Simulation summary

[r2SCAN+U] CaFe6O10 [P-1]: noncollinear (NCL) energy gain ΔE vs. the lowest collinear (CL) state = 3.4 meV per magnetic atom, noncollinear stabilization energy with the crystal structure held fixed = 4.2 meV per magnetic atom, energy lowering from the trial's own spin structure to the most stable one found, whether collinear or non-collinear = 6.3 meV per magnetic atom, ΔE = E(FM) − E(lowest order, noncollinear included) = 219 meV per magnetic atom
[r2SCAN+U] Ca2Cu3Mn3O24Tc8 [Pm-3]: noncollinear (NCL) energy gain ΔE vs. the lowest collinear (CL) state = 11.2 meV per magnetic atom, noncollinear stabilization energy with the crystal structure held fixed = 13.0 meV per magnetic atom, stabilisation energy of non-coplanar magnetic order with respect to the lowest-energy planar or collinear order = 0.0 meV per magnetic atom, energy lowering from the trial's own spin structure to the most stable one found, whether collinear or non-collinear = 11.2 meV per magnetic atom, ∠(Si, Sj) for the closest spins that are neither parallel nor antiparallel = 114 deg, net magnetization per magnetic atom after relaxation of the spin directions = 0.61 μB
[r2SCAN+rVV10] TiVTe2 [P63/mmc]: noncollinear (NCL) energy gain ΔE vs. the lowest collinear (CL) state = 0.0 meV per magnetic atom, noncollinear stabilization energy with the crystal structure held fixed = 5.5 meV per magnetic atom, stabilisation energy of non-coplanar magnetic order with respect to the lowest-energy planar or collinear order = 0.0 meV per magnetic atom, energy lowering from the trial's own spin structure to the most stable one found, whether collinear or non-collinear = 0.0 meV per magnetic atom, net magnetization per magnetic atom after relaxation of the spin directions = 0.00 μB, magnetisation with non-collinear order allowed = 0.00 T
[r2SCAN+U] Fe3O6W [Pa-3]: noncollinear (NCL) energy gain ΔE vs. the lowest collinear (CL) state = 0.8 meV per magnetic atom, noncollinear stabilization energy with the crystal structure held fixed = 1.0 meV per magnetic atom, stabilisation energy of non-coplanar magnetic order with respect to the lowest-energy planar or collinear order = 0.0 meV per magnetic atom, energy lowering from the trial's own spin structure to the most stable one found, whether collinear or non-collinear = 0.8 meV per magnetic atom, ∠(Si, Sj) for the closest spins that are neither parallel nor antiparallel = 85 deg, net magnetization per magnetic atom after relaxation of the spin directions = 0.00 μB
[r²SCAN] ZrMn2GaGe [I4mm]: noncollinear (NCL) energy gain ΔE vs. the lowest collinear (CL) state = 27.1 meV per magnetic atom, noncollinear stabilization energy with the crystal structure held fixed = 30.9 meV per magnetic atom, stabilisation energy of non-coplanar magnetic order with respect to the lowest-energy planar or collinear order = 0.0 meV per magnetic atom, energy lowering from the trial's own spin structure to the most stable one found, whether collinear or non-collinear = 39.3 meV per magnetic atom, ∠(Si, Sj) for the closest spins that are neither parallel nor antiparallel = 92 deg, net magnetization per magnetic atom after relaxation of the spin directions = 1.90 μB